Computed values

| Crystal | Case | Method | Remark | Stable charge with the Fermi level at the VBM of amorphous InGaZnO4 [e] | Stable charge with the Fermi level at the CBM of amorphous InGaZnO4 [e] |
|---|---|---|---|---|---|
| model 2 of the a-SiO2/a-InGaZnO4 interface with a nearby O vacancy and added N | 1.3 Å from interface 2 on the amorphous InGaZnO4 side | HISS | one site in one model; shallow levels aren't counted; the passivant doesn't stay bonded at the defect; includes a wider rearrangement of the stack | 4 | -1 |